DFT results

Ag3BaTe3 in R-3, no. 148, neutral vacancy on the Te sublattice (V_{Te}), 28-atom cell by HISS → electronic density of states near the Fermi level (within about 0.4 eV) 0.380 states/eV per atom
CuMg2LiAg4Sc8 in Imm2, no. 44 by GGA-PBEsol → electronic density of states near the Fermi level (within about 0.4 eV) 1.060 states/eV per atom, E_mix (ref. Sc4Ag2MgCu and Sc4Ag2LiMg, both Amm2) 1.289 meV/atom